DFT results

When the (10-10) face of Pb6Se5Te (P-3m1) (t_film = 11.3 Å) is calculated with r2SCAN meta-GGA, the average nearest-neighbor distance is 2.897 Å, the film thickness (nucleus to nucleus) is 10.01 Å and the shortest interatomic distance is 2.776 Å.
We ran HSE06 hybrid DFT on the (100) surface of RbAg3Se2 (C2/m) (15.0 Å film) and found that its average nearest-neighbor distance is 2.793 Å, its film thickness (nucleus to nucleus) is 13.59 Å and its shortest interatomic distance is 2.540 Å.
When the (11-20) face of Cu4Al3 (R3m) (t_film = 6.8 Å) is calculated with r2SCAN meta-GGA, the average nearest-neighbor distance is 2.461 Å, the film thickness (nucleus to nucleus) is 5.740 Å and the shortest interatomic distance is 2.376 Å.
We ran DFT (PBEsol) on a (101) slab of Au2SiTe4 (~10 Å thick, indexed on the ordered crystal's axes, outermost Te replaced by Se) and found that its average nearest-neighbor distance is 2.468 Å, its thickness t measured between outermost atomic centres is 8.604 Å and its first-neighbor distance from a substitutional site to the film's host atoms is 2.239 Å.
We ran r2SCAN meta-GGA on the (0001) face of Nb2W4Mo3 (P-3m1) (t_film = 8.2 Å) and found that its average nearest-neighbor distance is 2.606 Å, its film thickness (nucleus to nucleus) is 6.832 Å and its shortest interatomic distance is 2.491 Å.
When the (1 1 0) face of Ti2NbSb (P4/mmm) (t_film = 9.7 Å) is calculated with r2SCAN meta-GGA, the average nearest-neighbor distance is 2.767 Å, the film thickness (nucleus to nucleus) is 8.143 Å and the shortest interatomic distance is 2.716 Å.
When the (1 1 0) face of MgHfPtPd (F-43m) (t_film = 6.8 Å) is calculated with r2SCAN meta-GGA, the average nearest-neighbor distance is 2.715 Å, the film thickness (nucleus to nucleus) is 5.031 Å and the shortest interatomic distance is 2.650 Å.
We ran r2SCAN meta-GGA on the (0 0 1) face of Sc4O5 (I4/m) (t_film = 6.5 Å) and found that its average nearest-neighbor distance is 2.119 Å, its film thickness (nucleus to nucleus) is 4.745 Å and its shortest interatomic distance is 2.100 Å.
We ran r2SCAN meta-GGA on the (10-11) surface of RuCo6 (R-3) (12.4 Å film) and found that its average nearest-neighbor distance is 2.424 Å, its film thickness (nucleus to nucleus) is 11.63 Å and its shortest interatomic distance is 2.318 Å.
We ran DFT (PBEsol) on a (010) slab of Sr2Ag2Ge (~12 Å thick, indexed on the ordered crystal's axes, outermost Ag replaced by Zn) and found that its average nearest-neighbor distance is 2.871 Å, its thickness t measured between outermost atomic centres is 10.62 Å and its first-neighbor distance from a substitutional site to the film's host atoms is 2.572 Å.
We ran HSE06 hybrid DFT on the (11-20) face of SrCaNF (R3m) (t_film = 7.2 Å) and found that its average nearest-neighbor distance is 2.299 Å, its film thickness (nucleus to nucleus) is 5.565 Å and its shortest interatomic distance is 2.227 Å.
When the (1 0 0) face of HfFeGe (P4/nmm) (t_film = 9.6 Å) is calculated with DFT (PBEsol), the average nearest-neighbor distance is 2.472 Å, the film thickness (nucleus to nucleus) is 7.894 Å and the shortest interatomic distance is 2.379 Å.
When the (0 1 0) face of YIr2B2 (Fddd) (t_film = 9.2 Å) is calculated with r2SCAN meta-GGA, the average nearest-neighbor distance is 2.190 Å, the film thickness (nucleus to nucleus) is 7.985 Å and the shortest interatomic distance is 1.969 Å.
When a (010) film of NbW2Mo (about 9 Å thick (on the ordered crystal's own axes), with Co for the outermost Mo) is calculated with DFT (PBEsol), the average nearest-neighbor distance is 2.605 Å, the thickness t measured between outermost atomic centres is 6.721 Å and the first-neighbor distance from a substitutional site to the film's host atoms is 2.478 Å.
We ran r2SCAN meta-GGA on the (0 0 1) face of InSn (Pmmn) (t_film = 20.1 Å) and found that its average nearest-neighbor distance is 3.151 Å, its film thickness (nucleus to nucleus) is 18.26 Å and its shortest interatomic distance is 3.113 Å.
We ran r2SCAN+D3(BJ) on a two-dimensional (2D) nanosheet of hexagonal zinc thioindate (P63mc) (1 layer thick) and found that its average nearest-neighbor distance is 2.406 Å, its thickness t measured between outermost atomic centres is 9.507 Å and its lattice parameter a is 3.868 Å.
When the (1 0 1) face of PtIn2 (I4/mcm) (t_film = 10.6 Å) is calculated with r2SCAN meta-GGA, the average nearest-neighbor distance is 2.757 Å, the film thickness (nucleus to nucleus) is 9.364 Å and the shortest interatomic distance is 2.690 Å.
We ran r2SCAN meta-GGA on the (0 0 1) face of WIr8 (I4/mmm) (t_film = 7.7 Å) and found that its average nearest-neighbor distance is 2.612 Å, its film thickness (nucleus to nucleus) is 5.622 Å and its shortest interatomic distance is 2.587 Å.
When the (11-20) face of Pb4SnSeTe4 (R-3m) (t_film = 4.5 Å) is calculated with r2SCAN meta-GGA, the average nearest-neighbor distance is 2.948 Å, the film thickness (nucleus to nucleus) is 2.247 Å and the shortest interatomic distance is 2.838 Å.
When a two-dimensional (2D) nanosheet of WMoSSe3 (Pmc21) (3 layers thick) is calculated with HSE06+D3, the average nearest-neighbor distance is 2.446 Å, the thickness t measured between outermost atomic centres is 16.44 Å and the average layer-to-layer distance is 6.537 Å.
When the (10-10) surface of Ga3N2P (P31m) (10.2 Å film) is calculated with r2SCAN meta-GGA, the average nearest-neighbor distance is 1.987 Å, the film thickness (nucleus to nucleus) is 9.618 Å and the shortest interatomic distance is 1.857 Å.
When the (101) surface of Y3Ge2 (P4/mbm) (7.3 Å film) is calculated with r2SCAN meta-GGA, the average nearest-neighbor distance is 2.773 Å, the film thickness (nucleus to nucleus) is 6.415 Å and the shortest interatomic distance is 2.534 Å.
We ran r2SCAN meta-GGA on the (10-10) face of HfRhGe (P-62m) (t_film = 11.3 Å) and found that its average nearest-neighbor distance is 2.601 Å, its film thickness (nucleus to nucleus) is 10.10 Å and its shortest interatomic distance is 2.487 Å.
We ran r2SCAN meta-GGA on the (11-20) surface of PdSn (P63/mmc) (6.1 Å film) and found that its average nearest-neighbor distance is 2.677 Å, its film thickness (nucleus to nucleus) is 3.952 Å and its shortest interatomic distance is 2.664 Å.
We ran r2SCAN meta-GGA on the (10-11) surface of CoIn (P6/mmm) (10.4 Å film) and found that its average nearest-neighbor distance is 2.562 Å, its film thickness (nucleus to nucleus) is 9.543 Å and its shortest interatomic distance is 2.426 Å.
When the (1 0 0) face of CoGaGe (P4/nmm) (t_film = 3.9 Å) is calculated with DFT (PBEsol), the average nearest-neighbor distance is 2.367 Å, the film thickness (nucleus to nucleus) is 2.409 Å and the shortest interatomic distance is 2.350 Å.
When the (1 1 0) face of Ti4WCo3 (P4/mmm) (t_film = 8.5 Å) is calculated with r2SCAN meta-GGA, the average nearest-neighbor distance is 2.476 Å, the film thickness (nucleus to nucleus) is 6.601 Å and the shortest interatomic distance is 2.350 Å.
When the (1 0 0) face of SrRh2Sn2 (I4/mmm) (t_film = 8.8 Å) is calculated with r2SCAN meta-GGA, the average nearest-neighbor distance is 2.726 Å, the film thickness (nucleus to nucleus) is 7.235 Å and the shortest interatomic distance is 2.556 Å.
When the (110) surface of Ba2GeO2Te2 (P21/m) (9.3 Å film) is calculated with DFT (PBEsol), the average nearest-neighbor distance is 2.234 Å, the film thickness (nucleus to nucleus) is 8.095 Å and the shortest interatomic distance is 1.795 Å.
When the (0 1 0) face of Ag2ZnSiS4 (Pmn21) (t_film = 13.8 Å) is calculated with HSE06 hybrid DFT, the average nearest-neighbor distance is 2.250 Å, the film thickness (nucleus to nucleus) is 11.83 Å and the shortest interatomic distance is 2.128 Å.
We ran r2SCAN meta-GGA on the (11-20) face of Sc4Pd2NiZn (R-3m) (t_film = 6.9 Å) and found that its average nearest-neighbor distance is 2.678 Å, its film thickness (nucleus to nucleus) is 4.726 Å and its shortest interatomic distance is 2.564 Å.
We ran r2SCAN meta-GGA on the (11-20) surface of TlCdAsBr6 (P312) (3.5 Å film) and found that its average nearest-neighbor distance is 2.590 Å, its film thickness (nucleus to nucleus) is 3.479 Å and its shortest interatomic distance is 2.396 Å.